Calculated properties

According to r2SCAN with HSE06 band edges, a selenium monovacancy (VSe) in Cu2MgSiSeS3 (Cm) (in the growth environment that most promotes this defect) has a defect formation energy of the +2 charge state for E_F at the valence band edge of 1.37 eV, a defect formation energy of the +1 charge state for E_F at the valence band edge of 2.29 eV, a defect formation energy of the 0 charge state for E_F at the valence band edge of 2.50 eV, a defect formation energy of the -1 charge state for E_F at the valence band edge of 4.51 eV, a defect formation energy of the -2 charge state for E_F at the valence band edge of 6.97 eV and a defect formation energy of the -3 charge state for E_F at the valence band edge of 9.95 eV. According to HSE, the Sr2Cu(AsO4)2 (2 0 -1) surface (C2/m) (Sr-terminated, with O beneath, from the bulk band edges) has an ionization potential of 6.4 eV. At the r2SCAN with HSE06 band edges level, a substitutional fluorine impurity at the sulfur site (FS) in CuGeAsS (R3m) shows an ε(+/0) − E_v of 0.37 eV and an E_c − ε(+/0) of 0.02 eV. According to r²SCAN, a random substitutional alloy of (Gd0.875Y0.125)2Ti2O7 (Fd-3m) has a mixing energy per atom (ΔE_mix) of 0.0 meV/atom, a regular-solution coefficient of the mixing energy of 0.002 eV per shared site, a total spin moment per atom of 0.00 μB/atom, a density of 6.38 g/cc and a relative excess volume V^E/V_Vegard of 0.0 %. At the r2SCAN with HSE06 band edges level, a substitutional fluorine impurity at the oxygen site (FO) in Bi2TeO6 (P2_1/c) (4e site (0.26, 0.78, 0.1)) shows a ZPL energy for hole capture by the -1 charge state of 2.80 eV, a d_FC (hole capture, initial charge state -1) of 1.28 eV, an avg. phonon energy (h⁺ capture at q = -1) of 49 meV, a lower bound to the Huang-Rhys S factor for hole capture at a centre in charge state -1 of 26.4, a classical hole capture barrier from the configuration coordinate diagram (initial charge -1) of 0.45 eV and a peak emission energy E_em for hole capture at charge -1 (if radiative) of 1.52 eV. According to HSE, the Ca3MgTe4 (0 0 1) surface (P4/mmm) (CaTe-terminated, with MgTe beneath, from the bulk band edges) has an ionization potential of 4.5 eV. At the r2SCAN with HSE06 band edges level, a uranium monovacancy (VU) in Ba2CaUO6 (C2/m) (remark: further charges may be stable) shows a ZPL energy for hole capture by the -1 charge state of 2.07 eV and a d_FC (hole capture, initial charge state -1) of 1.56 eV. At the r²SCAN level, ZnVO3 (P-1) shows a magnetisation μ_0M of 0.22 T. According to r²SCAN, the Mg6Si2N (1 1 0) surface (Fm-3m) (terminated by half a plane of Mg, with Mg2Si2N beneath) has a scalar surface stress ½ Tr f (positive if tensile) of -0.3 N/m. At the r²SCAN level, the Ti2NbBi (1 0 0) surface (P4/mmm) (terminated by half a plane of NbBi, with 2 Ti beneath) shows a surface energy γ of 1.6 J/m^2. At the r²SCAN level, a neutral silver monovacancy (VAg) in SrMg2Ag (Cmcm) (μ_Ag at the Ag-rich limit) shows a ΔE_f of 1.1 eV. At the r²SCAN level, a (0001) slab of calcite (CaCO3) (terminated by half a plane of Ca, with CO3 beneath) shows a surface energy γ of 0.8 J/m^2. Experimentally, CaCO3 (R-3c) has a surface energy of 0.23 J/m² (single crystal, solid-vapour). According to r2SCAN+rVV10 with HSE06 band edges, a sulfur-on-selenium antisite (SSe) in ScPSe3S (P-1) (Wyckoff 2i, x = 0.12, y = 0.54, z = 0.79, growth conditions giving the defect its lowest formation energy) has an E_form (E_F at midgap) of 0.01 eV. At the r2SCAN with HSE06 band edges level, an indium monovacancy (VIn) in In4Sn3O12 (P1) (lattice site 1a (0 0 0), growth environment most favourable for its incorporation) shows an E_form (E_F at midgap) of 4.76 eV. According to r2SCAN+rVV10 with HSE06 band edges, Cl on Se's site in 2H-WSe2 (P63/mmc) (in the growth that favours it most) has an E_form (E_F at midgap) of 1.25 eV. At the r2SCAN+rVV10 level, the CaBiCuSe3 (0 0 1) surface (P2_1/m) (Se-terminated, with BiSe beneath) shows a surface energy γ of 0.5 J/m^2. According to r2SCAN+rVV10, the KSbS2 (0 1 0) surface (C2/c) (K-terminated, with Sb beneath) has a computed E_g,surf of 1.70 eV. At the r2SCAN+rVV10 level, the (001) surface of Er6CoBr10 (P-1) (ending in Br over Br and Br) (remark: 4f levels left out) shows a scalar surface stress ½ Tr f (positive if tensile) of 0.0 N/m. At the HSE level, a strontium–silicon defect pair (SrHf–SiHf) in HfZrO4 (Pc) (ordered alloy phase) shows a binding energy E_b for E_F = E_v + E_g/2 (energy released on pairing) of 0.79 eV. At the r2SCAN with HSE06 band edges level, a gallium monovacancy (VGa) in Ga(IO3)3 (P6_3) (remark: further charges may be stable) shows a number of unpaired electrons in the +1 charge state of 2, a number of unpaired electrons in the 0 charge state of 1 and a number of unpaired electrons in the -3 charge state of 0.00. According to HSE, Ca on Zr's site next to Ca on Zr's site in monoclinic ZrO2 (P21/c) (remark: the host may rearrange around Ca_Zr–Ca_Zr(+1); a lower state of Ca_Zr–Ca_Zr(+1) may be missing; the host may rearrange around Ca_Zr(0)) has a binding energy E_b for (Ca(Zr)-Ca(Zr))⁺ formed from Ca(Zr)⁰ + Ca(Zr)⁰ + h⁺ (energy released on pairing) of 0.62 eV. According to r2SCAN with HSE06 band edges, a substitutional arsenic impurity at the selenium site (AsSe) in LiTbSe2 (R-3m) (in the growth environment that most promotes this defect) has a defect formation energy of the +3 charge state for E_F at the valence band edge of 0.71 eV, a defect formation energy of the +2 charge state for E_F at the valence band edge of 1.30 eV, a defect formation energy of the +1 charge state for E_F at the valence band edge of 1.13 eV, a defect formation energy of the 0 charge state for E_F at the valence band edge of 1.35 eV and a defect formation energy of the -1 charge state for E_F at the valence band edge of 2.19 eV. According to r2SCAN with HSE06 band edges, a substitutional samarium impurity at the potassium site (SmK) in K2MgH4 (I4/mmm) has a number of unpaired non-4f electrons (q = +2) of 0.00, a number of unpaired non-4f electrons (q = +1) of 1 and a number of unpaired non-4f electrons (q = 0) of 2. According to HSE, a substitutional europium impurity at the calcium site (EuCa) in Ca(SCN)2 (C2/c) has an ε(+/0) − E_v of 0.92 eV and an E_c − ε(+/0) of 3.68 eV.